First-principles data

r2SCAN+rVV10 gives Pt4Pd6LiAg [I4/mmm, No. 139] a volume per atom of 14.8 Å³ per atom.
r2SCAN meta-GGA predicts that MoRhCu [Imm2, No. 44] has a volume per atom of 13.6 Å³ per atom.